Computed values

- 4H-SiC (P63mc), O on C's site next to Si on C's site, 4H polytype, charge 0, on the C site with 4 Si at 1.89 Å: r2SCAN meta-GGA (remark: such values missed their lab check) initial-state EB(defective) − EB(pristine) for C 1s, averaged over 2 atoms 2.5 Å from the defect center -0.17 eV, initial-state C 1s BE shift vs. pristine bulk (one atom, 3.3 Å from defect center) 0.40 eV, initial-state EB(defective) − EB(pristine) for C 1s, averaged over 2 atoms 3.8 Å from the defect center -0.16 eV, initial-state C 1s BE shift vs. pristine bulk (one atom, 4.3 Å from defect center) 0.31 eV